Simulation summary

formula & system & functional & remark & result \\
\hline
gaseous LaBr & name: lanthanum monobromide & ωB97X-D3(BJ) & a ground state's spin is unsure & La Hirshfeld charge 0.28 e; Br Hirshfeld charge -0.28 e \\
gaseous LaI2(OH)⁻ & doublet, anion of: hydroxodiiodolanthanum & ωB97X-D3(BJ) & - & La Hirshfeld charge 0.19 e; charge on each iodine atom by Hirshfeld partitioning -0.42 e; hydroxo ligand Hirshfeld charge q(OH) -0.36 e; Hirshfeld spin density on La 0.94; Hirshfeld spin population ρ_spin of each I 0.02; OH ligand Hirshfeld spin population 0.01 \\
gaseous LaBr⁻ & doublet, anion of: lanthanum monobromide & ωB97X-D3(BJ) & - & La Hirshfeld charge -0.58 e; Br Hirshfeld charge -0.41 e; Hirshfeld spin density on La 0.98; Hirshfeld spin density on Br 0.02 \\
gaseous LaF & name: lanthanum monofluoride & ωB97X-D3(BJ) & - & La Hirshfeld charge 0.36 e; F Hirshfeld charge -0.36 e \\
gaseous LaCl3(SMe2)⁻ & doublet, anion of: trichloro(dimethyl sulfide)lanthanum & ωB97X-D3(BJ) & - & La Hirshfeld charge 0.21 e; minimum Hirshfeld atomic charge q(Cl) -0.43 e; highest q_Hirshfeld among the Cl atoms -0.41 e; Hirshfeld charge on the dimethyl sulfide ligand 0.03 e; Hirshfeld spin density on La 0.84; least positive Hirshfeld spin population of any chlorine atom 0.01 \\
gaseous La(OH)2 & name: dihydroxolanthanum & ωB97X-D3(BJ) & - & La Hirshfeld charge 0.65 e; Hirshfeld partial charge of each hydroxide ligand -0.33 e; Hirshfeld spin density on La 0.98; Hirshfeld spin density on each hydroxide ligand 0.01 \\
gaseous La(SiH3)3⁺ & doublet, rearranged, cation of: tris(silyl)lanthanum & ωB97X-D3(BJ) & - & La Hirshfeld charge 0.89 e; Hirshfeld spin density on La 0.63 \\